Calculated properties

At the PBEsol + Landauer transport level, the H-doped Σ3 (112)[1$\bar{1}$0] symmetric tilt grain boundary of fcc Cu (interstitial solute, N/A = 3.19 nm⁻²) (remark: the same calculation in r2SCAN missed its lab check on pure metals' clean boundaries; may not be converged) shows a specific resistance added to the clean boundary's of 0.074 fΩ m², a specific resistance of 0.178 fΩ m², a mean electron reflection probability of 16.7 % and a Landauer conductance per area of 0.9396 ×10¹⁵ S/m².
According to harmonic transition-state theory on optB88-vdW//rev-vdW-DF2, the reaction Ru(tmm)(CO)2* → Ru(tmm)(CO)* + CO* on Ru(0001) (tmm: trimethylenemethane) (remark: the same calculation in rev-vdW-DF2 missed its lab check on barriers; the barrier may be too low, as DFT didn't follow the whole path) has a log10 of the forward rate constant in s⁻¹ (200 °C) of 9.0, a log10 of the forward rate constant in s⁻¹ (300 °C) of 9.7, a log10 of the forward rate constant in s⁻¹ (400 °C) of 10.3 and a log10 of the backward rate constant in s⁻¹ (300 °C, per site at unit coverages) of 6.2.